Relaxed structures from a DFT study of Ce on In's site in InAlP2 (P-4m2)

They can include metastable forms and reference structures, such as a clean host or a free molecule. Learned potentials proposed many of the starting structures, and made any amorphous part.

A periodic cell (Al24CeIn23P48, charge +1), relaxed in r2SCAN with forces of up to 0.14 eV/Å left:
96
Lattice="0 8.0328 11.3876 8.0328 -12.0491 0 8.0328 12.0491 0" pbc="T T T"
In 4.024 -4.021 0.002
In 8.037 -4.003 -0.001
In 12.05 -4.019 -0.001
In 4.041 0.005 0.01
In 8.033 0.002 0.003
In 12.016 -0.002 0.005
Ce 16.03 0.026 0.017
P 8.035 2.008 1.543
P 12.053 2.012 1.549
P 4.019 6.025 1.55
P 8.033 6.012 1.547
P 8.036 -6.006 1.558
P 4.017 -2.012 1.55
P 8.034 -2.003 1.55
P 12.052 -2.014 1.553
P 4.018 2.02 1.553
P 12.05 6.023 1.55
P 8.037 -9.895 1.674
P 8.035 9.925 1.655
Al 6.02 -6.014 2.849
Al 6.028 -2.004 2.848
Al 6.033 2.009 2.846
Al 10.035 2.008 2.844
Al 6.024 6.018 2.846
Al 10.042 6.019 2.844
Al 10.049 -6.014 2.851
Al 10.038 -2.005 2.85
Al 2.046 2.046 2.901
Al 14.025 2.048 2.899
Al 5.995 10.011 2.896
Al 10.074 10.014 2.895
P 6.027 -4.01 4.143
P 10.046 -4.01 4.145
P 2.013 0.005 4.141
P 6.032 0.003 4.136
P 10.041 0.004 4.135
P 14.063 0.005 4.136
P 6.034 4.013 4.138
P 10.038 4.011 4.135
P 2.031 4.047 4.172
P 14.047 4.047 4.172
P 6.014 8.006 4.169
P 10.054 8.008 4.165
In 8.035 -4.013 5.688
In 4.026 0.018 5.681
In 8.037 0.009 5.685
In 12.051 0.019 5.677
In 0.006 4.011 5.696
In 4.045 4.008 5.701
In 8.038 4.011 5.693
In 12.028 4.006 5.695
In 4.006 8.029 5.71
In 8.036 8.027 5.7
In 12.064 8.029 5.703
In 8.037 12.053 5.693
P 8.033 -6.026 7.234
P 8.037 -2 7.23
P 4.023 2.006 7.249
P 8.035 2.007 7.244
P 12.047 2.006 7.246
P 4.036 6.011 7.241
P 8.032 6.017 7.244
P 12.025 6.012 7.231
P 8.031 10.043 7.236
P 4.038 10.062 7.221
P 12.028 10.057 7.219
P 8.034 14.055 7.244
Al 6.001 -1.971 8.483
Al 10.064 -1.979 8.491
Al 6.029 2.012 8.539
Al 10.04 2.013 8.538
Al 2.025 5.988 8.499
Al 6.031 6.022 8.548
Al 10.031 6.022 8.544
Al 14.034 5.985 8.49
Al 6.029 10.045 8.538
Al 10.033 10.048 8.535
Al 6.024 14.051 8.535
Al 10.043 14.052 8.536
P 2.092 8.031 9.732
P 13.946 8.033 9.706
P 6.025 0 9.833
P 10.05 -0.001 9.828
P 2.019 4.011 9.832
P 6.029 4.016 9.84
P 10.043 4.016 9.838
P 14.056 4.011 9.832
P 6.029 8.036 9.835
P 10.032 8.037 9.829
P 6.026 12.049 9.834
P 10.047 12.05 9.835
In 8.04 0.055 11.369
In 8.036 12.042 11.377
In 4.021 12.055 11.385
In 12.051 12.054 11.386
In 8.039 16.027 11.369

A periodic cell (Al24CeIn23P48, charge +1), relaxed in r2SCAN with forces of up to 0.13 eV/Å left:
96
Lattice="0 8.0328 11.3876 8.0328 -12.0491 0 8.0328 12.0491 0" pbc="T T T"
In 4.019 -4.023 0.009
In 8.03 -4.004 0.006
In 12.036 -4.026 0.007
In 4.033 -0.001 0
In 8.026 -0.001 0.015
In 12.023 0.003 0.007
In 4.021 4.027 0.009
In 8.03 3.999 0.002
In 12.037 4.029 0.008
Ce 8.019 12.041 0.134
P 8.029 -5.996 1.578
P 4.002 -2.01 1.556
P 8.03 -2.006 1.561
P 12.049 -2.013 1.552
P 4.005 2.007 1.551
P 8.027 2.004 1.559
P 12.049 2.015 1.554
P 4.011 6.024 1.562
P 8.028 5.989 1.577
P 12.042 6.026 1.562
P 8.035 -9.876 1.674
P 8.023 9.87 1.695
Al 6.01 -6.017 2.863
Al 10.043 -6.017 2.865
Al 6.019 -2.001 2.853
Al 10.036 -2.004 2.857
Al 6.019 2.004 2.852
Al 10.032 2.004 2.852
Al 14.018 2.049 2.902
Al 2.043 2.052 2.912
Al 6.01 6.015 2.864
Al 10.042 6.013 2.865
Al 5.973 9.995 2.919
Al 10.074 9.997 2.919
P 6.019 -4.007 4.145
P 10.04 -4.01 4.149
P 1.994 0.002 4.146
P 6.018 0.003 4.145
P 10.038 0.003 4.146
P 14.07 0.003 4.141
P 6.028 4.007 4.145
P 10.029 4.004 4.148
P 2.027 4.046 4.192
P 14.034 4.042 4.185
P 6.001 7.998 4.194
P 10.053 7.999 4.191
In 8.028 -4.009 5.691
In 4.014 0.011 5.695
In 8.028 0.014 5.692
In 12.047 0.016 5.687
In 4.045 4.014 5.716
In 8.028 4.016 5.708
In 12.017 4.017 5.712
In 3.99 8.021 5.728
In 8.027 8.023 5.719
In 12.066 8.021 5.719
In 8.031 12.048 5.719
In 8.029 16.066 5.707
P 8.032 -6.019 7.245
P 8.029 -1.999 7.238
P 12.03 10.049 7.232
P 4.029 10.059 7.23
P 4.015 2.004 7.256
P 8.03 2.007 7.252
P 12.046 2.009 7.252
P 4.022 6.011 7.263
P 8.026 6.019 7.265
P 12.029 6.015 7.258
P 8.028 10.034 7.255
P 8.028 14.063 7.254
Al 6.005 -1.974 8.503
Al 10.053 -1.976 8.501
Al 6.022 2.007 8.546
Al 10.036 2.008 8.545
Al 2.013 5.999 8.522
Al 14.042 5.999 8.513
Al 10.034 10.049 8.546
Al 6.02 10.052 8.548
Al 6.018 14.057 8.548
Al 10.036 14.053 8.545
Al 6.022 6.015 8.56
Al 10.028 6.021 8.559
P 6.014 -0.002 9.848
P 10.046 -0.002 9.844
P 2.008 4.013 9.847
P 6.023 4.007 9.849
P 10.036 4.011 9.844
P 14.049 4.019 9.847
P 2.032 8.042 9.763
P 6.03 8.036 9.833
P 10.029 8.038 9.839
P 14.016 8.041 9.758
P 6.022 12.054 9.845
P 10.037 12.051 9.843
In 8.032 0.082 11.372
In 8.03 15.983 11.379

A periodic cell (Al12CeIn11P24, charge +1), relaxed in HSE06 with forces of up to 0.13 eV/Å left:
48
Lattice="-4.0164 -8.0328 -5.6938 4.0164 -8.0328 5.6938 -8.0328 4.0164 5.6938" pbc="T T T"
Ce -3.968 -8.028 -5.566
Al -6.072 -5.99 -2.779
P -6.011 -8.03 -1.551
P -1.983 -12.079 -1.518
P -1.989 -8.034 -1.549
P -6.042 -3.989 -1.508
P -1.998 -3.992 -1.512
In -4.004 -12.043 0.01
In -8.025 -8.026 -0.008
In -3.997 -8.018 -0.007
In -8.036 -4.001 0.036
In -4.015 -4.017 0.021
P -3.984 -10.025 1.531
P 0.011 -10.043 1.549
P 0.012 -6.027 1.549
P -8.024 -6.027 1.551
P -4.001 -6.024 1.553
P -8.033 -1.988 1.561
P -4.011 -2.007 1.555
P 0.004 -13.908 1.692
P 0.012 -2.151 1.687
Al -5.992 -10.002 2.795
Al -1.996 -10.039 2.85
Al -6.008 -6.018 2.845
Al -9.979 -6.059 2.911
Al -1.995 -6.022 2.851
Al -9.988 -1.975 2.916
Al -6.019 -2.011 2.85
Al -2.05 -2.042 2.91
P -5.971 -12.049 4.043
P -6.003 -8.03 4.132
P -1.98 -8.034 4.136
P 2.023 -8.038 4.077
P -6.023 -4.016 4.142
P -6.015 0.001 4.137
P -2.009 -4.04 4.179
In -7.996 -7.996 5.681
In -3.992 -8.037 5.676
In 0.019 -8.046 5.688
In -8.017 -4.018 5.702
In -4.025 -4.025 5.701
In -8.012 -0.037 5.683
P -4.006 -6.04 7.228
P 0.025 -6.035 7.225
P -3.997 -2 7.224
Al -6.008 -6.059 8.509
Al -1.988 -6.063 8.49
Al -6.002 -1.983 8.504

A periodic cell (Al12CeIn11P24, net moment 1 μB), relaxed in HSE06:
48
Lattice="-4.0164 -8.0328 -5.6938 4.0164 -8.0328 5.6938 -8.0328 4.0164 5.6938" pbc="T T T"
Ce -4.021 -8.028 -5.635
Al -1.973 -10.091 -2.782
Al -6.048 -5.979 -2.788
Al -1.97 -5.97 -2.773
P -6.025 -8.029 -1.553
P -1.992 -8.031 -1.564
P -1.99 -12.109 -1.527
P -6.04 -3.978 -1.508
P -1.992 -3.962 -1.507
In -4 -8.012 -0.029
In -8.042 -3.997 0.014
In -4.014 -4.007 0.011
P -3.994 -10.022 1.494
P -0.025 -10.049 1.505
P -8.045 -6.024 1.544
P -4.025 -6.024 1.538
P -0.03 -6.022 1.507
P -8.044 -1.989 1.556
P -4.009 -1.999 1.551
P 0.015 -13.879 1.735
P 0.009 -2.179 1.73
Al -5.991 -10.027 2.78
Al -2.015 -10.041 2.83
Al -6.031 -6.024 2.837
Al -2.019 -6.023 2.836
Al -6.024 -2.003 2.842
Al -2.035 -2.052 2.909
P -5.904 -12.053 3.992
P 1.892 -8.044 3.975
P -6.028 -8.045 4.121
P -2.024 -8.036 4.122
P -6.03 -4.016 4.133
P -6.019 0.011 4.132
P -2.036 -4.053 4.184
In -0.007 -8.053 5.649
In -8.02 -8.04 5.687
In -4.022 -8.038 5.67
In -8.03 -4.018 5.688
In -4.043 -4.033 5.707
In 0.003 -4.025 5.686
In -8.014 0.005 5.695
In -4.014 0.006 5.684
P 0.044 -6.052 7.199
P -4.015 -6.046 7.229
P -4.017 -2.003 7.22
Al -6.053 -6.052 8.475
Al -1.967 -6.048 8.476
Al -6.055 -2.001 8.472

A periodic cell (Al12CeIn11P24, charge -1, net moment 2 μB), relaxed in HSE06:
48
Lattice="-4.0164 -8.0328 -5.6938 4.0164 -8.0328 5.6938 -8.0328 4.0164 5.6938" pbc="T T T"
Ce -4.008 -8.027 -5.583
Al -1.964 -10.08 -2.779
Al -6.055 -5.983 -2.798
Al -1.966 -5.974 -2.774
P -6.028 -8.026 -1.554
P -1.985 -8.026 -1.55
P -1.988 -12.109 -1.528
P -6.061 -3.982 -1.503
P -1.995 -3.963 -1.505
In -4.004 -8.013 -0.029
In -8.088 -3.997 0.004
In -4.025 -4.004 0.004
P -0.024 -10.057 1.51
P -3.994 -10.024 1.496
P -8.044 -6.02 1.542
P -4.023 -6.021 1.539
P -0.022 -6.014 1.515
P -4.011 -1.994 1.547
P -8.049 -1.99 1.55
P 0.019 -2.181 1.746
P 0.017 -13.876 1.752
Al -6 -10.035 2.777
Al -2.016 -10.046 2.833
Al -6.031 -6.025 2.835
Al -2.015 -6.022 2.836
Al -6.028 -2.001 2.834
Al -2.034 -2.041 2.895
P -5.951 -12.056 3.978
P 1.951 -8.049 3.982
P -6.027 -8.05 4.116
P -2.009 -8.037 4.124
P -6.03 -4.014 4.129
P -6.023 0.014 4.127
P -2.038 -4.047 4.175
In 0.032 -8.052 5.637
In -8.019 -8.053 5.686
In -4.015 -8.042 5.663
In -8.024 -4.017 5.701
In -4.042 -4.035 5.703
In 0 -4.025 5.682
In -8.017 0.017 5.695
In -4.016 0.007 5.683
P 0.037 -6.055 7.195
P -4.025 -6.05 7.221
P -4.021 -2.005 7.214
Al -6.049 -6.051 8.481
Al -1.98 -6.045 8.466
Al -6.044 -2.009 8.482

A periodic cell (Al12CeIn11P24, charge -3, net moment 2 μB), relaxed in HSE06:
48
Lattice="-4.0164 -8.0328 -5.6938 4.0164 -8.0328 5.6938 -8.0328 4.0164 5.6938" pbc="T T T"
Al -6.019 -6 -2.868
Al -2.045 -10.073 -2.809
Al -2.063 -5.995 -2.843
P -2.043 -12.138 -1.591
P -6.03 -8.014 -1.553
P -2.01 -8.027 -1.573
P -2.052 -3.961 -1.571
P -6.001 -3.997 -1.525
In -4.021 -12.046 0.017
In -8.03 -7.998 -0.015
In -4.006 -7.994 -0.017
In -8 -3.976 0.036
In -4.02 -3.989 0.04
In -0.062 -3.885 -0.014
In -0.058 -8.078 0.051
P -0.083 -10.2 1.408
P -0.091 -5.95 1.417
P -3.938 -9.99 1.519
P -0.012 -14.194 1.557
P -8.053 -6.01 1.569
P -4.002 -6.023 1.586
P -8.071 -1.966 1.571
P -0.027 -1.978 1.639
P -4.117 -2.074 1.674
Al -5.948 -9.987 2.8
Al -1.949 -9.983 2.898
Al -1.971 -6.101 2.909
Al -6.031 -6.021 2.871
Al -6.104 -2.026 2.924
Al -2.043 -2.028 2.863
P 1.454 -8.071 3.532
P -5.895 -11.925 4.095
P -5.998 -8.029 4.151
P -6.08 -4.041 4.204
P -2.016 -4.048 4.17
P -6.055 0.039 4.161
P -1.742 -8.044 4.273
Ce 3.62 -8.157 5.233
In -8.062 -8.236 5.639
In -3.873 -8.046 5.607
In -4.024 -4.029 5.715
In 0.638 -7.998 6.113
P -4.001 -6.068 7.21
P -3.979 -1.976 7.213
P -0.07 -5.911 7.357
Al -6.093 -6.105 8.333
Al -6.093 -1.997 8.358
Al -2.051 -5.94 8.598

A periodic cell (Al12CeIn11P24, charge -2, net moment 3 μB), relaxed in HSE06 with forces of up to 0.11 eV/Å left:
48
Lattice="-4.0164 -8.0328 -5.6938 4.0164 -8.0328 5.6938 -8.0328 4.0164 5.6938" pbc="T T T"
Al -6.044 -6.01 -2.832
Al -2.005 -6.008 -2.804
Al -1.972 -10.071 -2.719
P -2.002 -4 -1.553
P -1.992 -12.121 -1.513
P -6.065 -8.004 -1.517
P -1.968 -8.015 -1.522
P -6.034 -3.992 -1.541
In -0.001 -12.15 0.024
In -4.008 -7.999 -0.041
In 0.007 -7.983 0.045
In -8.051 -3.992 -0.006
In -4.003 -4.021 -0.023
P -0.052 -5.873 1.434
P -0.028 -10.077 1.481
P -3.99 -10.007 1.478
P -4.038 -6.017 1.541
P -3.993 -2.015 1.534
P -8.079 -6.004 1.555
P -8.051 -1.989 1.553
P 0.001 -14.075 1.658
P -0.005 -2.107 1.892
Al 1.926 -5.987 2.748
Al 1.96 -10.081 2.79
Al -5.996 -10.01 2.759
Al -2.011 -10.04 2.819
Al -6.056 -6.024 2.835
Al -2.008 -5.999 2.809
Al -6.015 -2.027 2.824
Al -2.059 -2.023 2.957
P -5.87 -12.03 3.933
P 1.83 -8.021 3.903
P -6.049 -8.044 4.117
P -2.027 -8.023 4.102
P -6.044 -4.023 4.137
P -6.018 -0.028 4.099
P -2.061 -4.055 4.193
In 0.002 -8.051 5.641
In -8.021 0.272 5.637
Ce -8.064 3.817 5.59
In -4.029 -8.043 5.652
In -4.058 -4.048 5.721
In -0.012 -4.026 5.681
In -4.055 0.016 5.701
P -4.035 -6.068 7.234
P 0.012 -6.059 7.195
P -4.042 -2.01 7.226
Al -1.995 -6.059 8.504

A periodic cell (Al12CeIn11P24, charge -2, net moment 1 μB), relaxed in HSE06 with forces of up to 0.12 eV/Å left:
48
Lattice="-4.0164 -8.0328 -5.6938 4.0164 -8.0328 5.6938 -8.0328 4.0164 5.6938" pbc="T T T"
Al -1.99 -10.067 -2.763
Al -6.04 -6.005 -2.802
Al -1.975 -5.981 -2.767
P -2.008 -12.107 -1.536
P -6.041 -8.025 -1.539
P -1.982 -8.018 -1.541
P -6.052 -3.989 -1.523
P -2.002 -3.96 -1.509
In -0.01 -12.148 0.01
In -4.002 -8.006 -0.033
In -0.001 -8.031 0.023
In -8.056 -4.001 0.023
In -4.029 -4.01 0.005
In 0 -3.909 0.017
P -0.039 -10.094 1.479
P -4.006 -10.016 1.488
P -4.043 -6.021 1.548
P -0.046 -5.969 1.482
P -8.063 -6.022 1.556
P -8.051 -1.984 1.553
P -4.021 -1.999 1.553
P 0.027 -14.003 1.729
P 0.012 -2.048 1.721
Al -6.011 -10.021 2.775
Al -2.024 -10.049 2.816
Al -6.054 -6.022 2.848
Al -2.023 -6.023 2.827
Al 1.949 -6.005 2.776
Al -6.035 -2.002 2.846
Al -2.027 -2.028 2.898
P -5.846 -12.057 3.926
P 1.814 -8.057 3.896
P -6.058 -8.05 4.115
P -2.038 -8.041 4.108
P -6.045 -4.014 4.13
P -6.038 0.013 4.135
P -2.044 -4.046 4.162
In -0.015 -8.058 5.64
In -4.042 -8.038 5.658
In -4.051 -4.03 5.702
In -0.012 -4.025 5.683
In -4.032 0.005 5.693
P 0.043 -6.065 7.191
P -4.027 -6.05 7.224
P -4.041 -2.007 7.224
Al -6.068 -6.081 8.458
Al -1.975 -6.064 8.469
Ce -4.036 -4.006 11.25

A periodic cell (Al12CeIn11P24, charge +1), relaxed in DD-RSH-CAM:
48
Lattice="-4.0164 -8.0328 -5.6938 4.0164 -8.0328 5.6938 -8.0328 4.0164 5.6938" pbc="T T T"
Ce -3.965 -8.032 -5.576
Al -6.067 -5.993 -2.785
P -6.011 -8.031 -1.558
P -1.991 -8.035 -1.553
P -1.983 -12.076 -1.525
P -6.043 -3.991 -1.516
P -2 -3.996 -1.52
In -4.004 -12.042 0.01
In -8.025 -8.027 -0.009
In -3.999 -8.02 -0.004
In -8.04 -4.001 0.032
In -4.017 -4.017 0.02
P -3.985 -10.027 1.543
P 0.017 -10.046 1.556
P -8.025 -6.027 1.554
P -3.999 -6.024 1.559
P 0.016 -6.025 1.556
P -8.033 -1.988 1.564
P -4.011 -2.007 1.56
P 0.006 -13.933 1.679
P 0.011 -2.13 1.677
Al -5.995 -10.004 2.801
Al -1.991 -10.04 2.85
Al -6.008 -6.018 2.842
Al -6.021 -2.01 2.849
Al -9.982 -6.056 2.906
Al -1.992 -6.021 2.852
Al -9.992 -1.979 2.911
Al -2.048 -2.04 2.906
P -5.99 -12.047 4.051
P -6.002 -8.028 4.127
P -1.977 -8.034 4.131
P 2.037 -8.038 4.086
P -6.025 -4.016 4.135
P -6.017 0 4.133
P -2.008 -4.038 4.173
In -7.995 -8.003 5.682
In -3.989 -8.035 5.677
In 0.02 -8.042 5.694
In -8.017 -4.018 5.705
In -4.028 -4.024 5.698
In -8.014 -0.032 5.686
P -4.006 -6.037 7.235
P 0.022 -6.031 7.236
P -3.997 -2.001 7.23
Al -6.004 -6.06 8.514
Al -1.991 -6.059 8.497
Al -5.998 -1.982 8.51

A periodic cell (Al12CeIn11P24, net moment 1 μB), relaxed in DD-RSH-CAM:
48
Lattice="-4.0164 -8.0328 -5.6938 4.0164 -8.0328 5.6938 -8.0328 4.0164 5.6938" pbc="T T T"
Ce -4.019 -8.029 -5.636
Al -1.973 -10.092 -2.78
Al -6.05 -5.979 -2.787
Al -1.97 -5.97 -2.772
P -6.025 -8.028 -1.559
P -1.991 -8.031 -1.57
P -1.99 -12.11 -1.532
P -6.043 -3.977 -1.513
P -1.992 -3.962 -1.512
In -8.03 -8.027 -0.01
In -4 -8.011 -0.03
In -8.047 -3.996 0.013
In -4.015 -4.007 0.011
P -0.024 -10.052 1.511
P -3.993 -10.021 1.498
P -8.046 -6.023 1.549
P -4.026 -6.024 1.544
P -0.031 -6.02 1.512
P -8.045 -1.989 1.562
P -4.009 -1.998 1.556
P 0.013 -13.884 1.742
P 0.007 -2.175 1.739
Al -5.991 -10.026 2.778
Al -2.015 -10.041 2.831
Al -6.032 -6.024 2.838
Al -2.019 -6.023 2.837
Al -6.024 -2.003 2.842
Al -2.037 -2.052 2.912
P -5.91 -12.052 3.981
P 1.903 -8.044 3.969
P -6.028 -8.045 4.115
P -2.021 -8.035 4.117
P -6.03 -4.016 4.127
P -6.019 0.011 4.126
P -2.038 -4.054 4.18
In 0 -8.053 5.647
In -8.02 -8.045 5.688
In -4.021 -8.039 5.669
In -8.03 -4.019 5.689
In -4.044 -4.034 5.707
In 0.003 -4.024 5.686
In -8.014 0.01 5.696
P 0.044 -6.053 7.203
P -4.016 -6.047 7.235
P -4.017 -2.003 7.225
Al -6.052 -6.052 8.476
Al -1.967 -6.049 8.474
Al -6.055 -2 8.472

A periodic cell (Al12CeIn11P24, charge -1, net moment 2 μB), relaxed in DD-RSH-CAM:
48
Lattice="-4.0164 -8.0328 -5.6938 4.0164 -8.0328 5.6938 -8.0328 4.0164 5.6938" pbc="T T T"
Ce -4.013 -8.026 -5.578
Al -1.961 -10.084 -2.775
Al -6.056 -5.981 -2.795
Al -1.963 -5.97 -2.768
P -6.028 -8.026 -1.561
P -1.984 -8.027 -1.559
P -1.986 -12.113 -1.531
P -6.063 -3.98 -1.507
P -1.993 -3.959 -1.506
In -4.003 -8.011 -0.032
In -8.092 -3.996 0.001
In -4.026 -4.004 0.006
P -0.028 -10.057 1.513
P -3.991 -10.022 1.497
P -8.045 -6.02 1.546
P -4.024 -6.022 1.546
P -0.026 -6.014 1.518
P -8.05 -1.99 1.556
P -4.011 -1.994 1.552
P 0.019 -13.873 1.767
P 0.019 -2.181 1.76
Al -5.996 -10.033 2.773
Al -2.017 -10.046 2.834
Al -6.032 -6.025 2.835
Al -2.017 -6.022 2.837
Al -6.028 -2 2.834
Al -2.037 -2.045 2.9
P -5.954 -12.057 3.966
P 1.953 -8.05 3.967
P -6.027 -8.05 4.11
P -2.008 -8.037 4.118
P -6.03 -4.013 4.122
P -6.023 0.015 4.121
P -2.04 -4.05 4.174
In 0.036 -8.054 5.632
In -8.017 -8.055 5.689
In -4.014 -8.042 5.663
In -8.024 -4.017 5.699
In -4.043 -4.035 5.705
In 0.001 -4.026 5.682
In -8.015 0.02 5.698
In -4.015 0.007 5.683
P -4.025 -6.051 7.227
P 0.041 -6.058 7.196
P -4.019 -2.005 7.221
Al -6.052 -6.054 8.477
Al -1.976 -6.047 8.461
Al -6.047 -2.008 8.478

A periodic cell (Al12CeIn11P24, charge -3, net moment 2 μB), relaxed in DD-RSH-CAM:
48
Lattice="-4.0164 -8.0328 -5.6938 4.0164 -8.0328 5.6938 -8.0328 4.0164 5.6938" pbc="T T T"
Al -6.017 -6.002 -2.872
Al -2.043 -10.074 -2.806
Al -2.065 -5.993 -2.844
P -2.04 -12.14 -1.595
P -6.029 -8.015 -1.561
P -2.008 -8.024 -1.581
P -2.051 -3.959 -1.574
P -5.999 -3.999 -1.532
In -4.02 -12.044 0.016
In -8.029 -7.998 -0.016
In -4.005 -7.992 -0.02
In -7.997 -3.975 0.038
In -4.019 -3.989 0.04
In -0.062 -3.879 -0.008
In -0.059 -8.08 0.052
P -0.087 -10.205 1.411
P -0.091 -5.95 1.423
P -3.936 -9.989 1.524
P -0.011 -14.216 1.557
P -8.054 -6.011 1.575
P -4.002 -6.023 1.592
P -8.072 -1.963 1.578
P -0.024 -1.963 1.643
P -4.119 -2.069 1.678
Al -5.946 -9.985 2.802
Al -1.95 -9.984 2.9
Al -1.972 -6.101 2.911
Al -6.032 -6.021 2.872
Al -6.106 -2.024 2.926
Al -2.042 -2.027 2.861
P 1.446 -8.075 3.531
P -5.892 -11.921 4.093
P -5.997 -8.028 4.149
P -6.081 -4.041 4.199
P -2.016 -4.047 4.163
P -6.056 0.044 4.156
P -1.737 -8.044 4.27
Ce 3.624 -8.164 5.223
In -8.061 -8.248 5.642
In -3.871 -8.047 5.608
In -4.024 -4.03 5.715
In 0.621 -7.994 6.107
P -4.001 -6.069 7.217
P -3.977 -1.977 7.22
P -0.07 -5.91 7.361
Al -6.095 -6.108 8.33
Al -6.092 -1.997 8.36
Al -2.05 -5.936 8.6

A periodic cell (Al12CeIn11P24, charge -2, net moment 3 μB), relaxed in DD-RSH-CAM with forces of up to 0.16 eV/Å left:
48
Lattice="-4.0164 -8.0328 -5.6938 4.0164 -8.0328 5.6938 -8.0328 4.0164 5.6938" pbc="T T T"
Al -6.042 -6.01 -2.828
Al -2.001 -6.005 -2.795
Al -1.972 -10.074 -2.723
P -1.995 -3.991 -1.554
P -1.993 -12.12 -1.518
P -6.062 -8.009 -1.527
P -1.969 -8.019 -1.53
P -6.035 -3.991 -1.545
In -0.003 -12.164 0.026
In -4.008 -7.997 -0.041
In 0.007 -7.992 0.042
In -8.056 -3.989 -0.009
In -4.003 -4.018 -0.022
P -0.053 -5.891 1.45
P -0.035 -10.084 1.482
P -3.992 -10.005 1.484
P -4.041 -6.016 1.547
P -3.997 -2.013 1.544
P -8.08 -6.003 1.555
P -8.053 -1.987 1.561
P 0.005 -14.084 1.675
P -0.003 -2.1 1.878
Al 1.955 -10.08 2.782
Al -5.997 -10.006 2.759
Al -2.014 -10.039 2.82
Al -6.059 -6.024 2.836
Al -2.013 -6.001 2.813
Al 1.931 -5.987 2.751
Al -6.02 -2.021 2.831
Al -2.056 -2.027 2.951
P -5.876 -12.031 3.92
P 1.843 -8.023 3.896
P -6.052 -8.043 4.114
P -2.027 -8.023 4.1
P -6.044 -4.022 4.13
P -6.027 -0.016 4.103
P -2.062 -4.055 4.187
In 0.01 -8.055 5.637
Ce -8.057 3.86 5.578
In -4.031 -8.043 5.653
In -4.059 -4.048 5.721
In -0.013 -4.023 5.681
In -4.052 0.014 5.701
In -8.026 0.247 5.657
P -4.035 -6.067 7.241
P 0.021 -6.061 7.195
P -4.041 -2.011 7.231
Al -1.987 -6.059 8.494

A periodic cell (Al12CeIn11P24, charge -2, net moment 1 μB), relaxed in DD-RSH-CAM with forces of up to 0.11 eV/Å left:
48
Lattice="-4.0164 -8.0328 -5.6938 4.0164 -8.0328 5.6938 -8.0328 4.0164 5.6938" pbc="T T T"
Al -1.986 -10.068 -2.762
Al -6.042 -6.005 -2.804
Al -1.968 -5.978 -2.765
P -2.007 -12.108 -1.538
P -6.044 -8.025 -1.545
P -1.981 -8.017 -1.548
P -6.057 -3.992 -1.525
P -2.005 -3.956 -1.512
In -0.006 -12.156 0.008
In -4.003 -8.005 -0.033
In 0.001 -8.035 0.022
In -8.066 -3.998 0.02
In -4.033 -4.004 0.009
In -0.005 -3.932 0.025
P -0.042 -10.099 1.48
P -4.002 -10.014 1.497
P -0.047 -5.98 1.496
P -8.064 -6.022 1.556
P -4.049 -6.018 1.55
P -8.049 -1.979 1.556
P -4.021 -1.992 1.563
P 0.031 -14.005 1.74
P 0.013 -2.048 1.727
Al -2.021 -10.051 2.82
Al -6.01 -10.02 2.772
Al -6.057 -6.021 2.85
Al -2.03 -6.021 2.827
Al 1.954 -6.003 2.777
Al -6.038 -1.995 2.849
Al -2.027 -2.03 2.899
P -5.858 -12.056 3.917
P 1.836 -8.058 3.891
P -6.056 -8.051 4.107
P -2.029 -8.041 4.1
P -6.046 -4.01 4.121
P -6.046 0.026 4.128
P -2.046 -4.047 4.16
In -0.002 -8.06 5.635
In -4.036 -8.037 5.65
In -4.055 -4.032 5.704
In -0.012 -4.021 5.684
In -4.036 0.004 5.692
P -4.031 -6.054 7.227
P 0.047 -6.067 7.188
P -4.04 -2.006 7.228
Al -6.074 -6.08 8.452
Al -1.973 -6.059 8.455
Ce -4.035 -4.012 11.274
